* Ba2GeS5 (space group Cm, monoclinic): HSE06 calculated least direct gap 2.60 eV, calculated band gap with spin-orbit coupling 2.50 eV
* B5MgO10Y (space group P21/c, monoclinic): r2SCAN calculated least direct gap 6.80 eV
* C13H15ClN2O (space group P21, monoclinic): HSE06 calculated least direct gap 3.47 eV, calculated band gap with spin-orbit coupling 3.47 eV
* GdLiNiSn (space group F-43m, cubic): HSE06 calculated least direct gap 1.11 eV, calculated band gap with spin-orbit coupling 0.55 eV
* CsLiMgS2 (space group I-4m2, tetragonal): HSE06 calculated least direct gap 4.51 eV, calculated band gap with spin-orbit coupling 4.30 eV
* C5Ca4FeNi2 (space group C2/m, monoclinic): r2SCAN calculated least direct gap 0.20 eV
* FeI3Cl4 (space group Imm2): HSE06 calculated least direct gap 2.02 eV, calculated band gap with spin-orbit coupling 1.90 eV
* Cd2ClP (space group I-42d, tetragonal): HSE06 calculated least direct gap 2.04 eV, calculated band gap with spin-orbit coupling 1.96 eV
* TlCdF3 (space group R3c): HSE06 calculated least direct gap 5.15 eV, calculated band gap with spin-orbit coupling 5.01 eV, calculated least direct gap with spin-orbit coupling 5.01 eV
* TlB3O6 (space group C2): HSE06 calculated least direct gap 3.60 eV, calculated band gap with spin-orbit coupling 3.27 eV, calculated least direct gap with spin-orbit coupling 3.62 eV
* C2K2O6Pd (space group C2/m, monoclinic): HSE06 calculated least direct gap 2.77 eV, calculated band gap with spin-orbit coupling 2.74 eV
* K3Mn2PaSe6 (space group C2/m): r2SCAN+rVV10 calculated least direct gap 1.40 eV, calculated band gap with spin-orbit coupling 1.25 eV
* magnesium pyrovanadate (space group C2/c, monoclinic): HSE06 calculated least direct gap 4.85 eV, calculated band gap with spin-orbit coupling 4.73 eV
* Li3UPu2S6 (space group C2/m): HSE06 calculated least direct gap 0.46 eV
* BiBr6CsTl2 (space group R3, rhombohedral): HSE06 calculated least direct gap 3.90 eV, calculated band gap with spin-orbit coupling 2.76 eV, calculated least direct gap with spin-orbit coupling 2.80 eV
* KSmIn2I6 (space group R3): HSE06 (remark: 4f levels left out) calculated least direct gap 3.16 eV, calculated band gap with spin-orbit coupling 3.01 eV, calculated least direct gap with spin-orbit coupling 3.08 eV
* At2Ca2Cl5Cs3 (space group I4/mmm, tetragonal): HSE06 calculated least direct gap 4.80 eV, calculated band gap with spin-orbit coupling 3.93 eV, calculated least direct gap with spin-orbit coupling 3.93 eV
* AlBeH5 (space group C2/c, monoclinic): HSE06 calculated least direct gap 5.34 eV, calculated band gap with spin-orbit coupling 4.81 eV
* CeMnO6Sr2 (space group P21/c, monoclinic): HSE06 calculated least direct gap 3.77 eV
* C13H9CdNO4 (space group C2/c, monoclinic): HSE06 calculated least direct gap 4.62 eV, calculated band gap with spin-orbit coupling 4.62 eV
* In4SiS4 (space group Cc): HSE06 calculated least direct gap 1.30 eV, calculated band gap with spin-orbit coupling 1.18 eV
* Br6CeKLi (space group P-31c, trigonal): HSE06 calculated least direct gap 2.67 eV, calculated band gap with spin-orbit coupling 2.43 eV, calculated least direct gap with spin-orbit coupling 2.43 eV
* Gd(OH)2Cl (space group P21/m): HSE06 calculated least direct gap 6.37 eV
* phase Pi Al3H3O10Si2: r2SCAN calculated least direct gap 6.68 eV
* Cs2Se4Sn2Sr (space group C2/m, monoclinic): r2SCAN+rVV10 calculated least direct gap 1.07 eV, calculated band gap with spin-orbit coupling 0.97 eV
* sodium dimolybdate (space group P-1, triclinic): HSE06 calculated least direct gap 5.34 eV, calculated band gap with spin-orbit coupling 5.26 eV
* AuF6Ru (space group C2/m, monoclinic): r2SCAN+rVV10 calculated least direct gap 0.57 eV, calculated band gap with spin-orbit coupling 0.34 eV
* K4AgAt3 (space group Cmmm): HSE06 calculated least direct gap 2.23 eV, calculated band gap with spin-orbit coupling 2.20 eV, calculated least direct gap with spin-orbit coupling 2.20 eV
* H13LiMg4Os2 (space group P63/mmc, hexagonal): HSE06 calculated least direct gap 4.59 eV, calculated band gap with spin-orbit coupling 4.44 eV, calculated least direct gap with spin-orbit coupling 4.44 eV
* Ag4BaTe3 (space group P4/mmm, tetragonal): HSE06 calculated least direct gap 1.04 eV, calculated band gap with spin-orbit coupling 0.63 eV, calculated least direct gap with spin-orbit coupling 0.87 eV
* Li2Ni5O10 (space group C2/m, monoclinic): HSE06 calculated least direct gap 2.42 eV
* BaO6Sc2Sr2 (space group I4/mmm, tetragonal): HSE06 calculated least direct gap 3.36 eV, calculated band gap with spin-orbit coupling 3.36 eV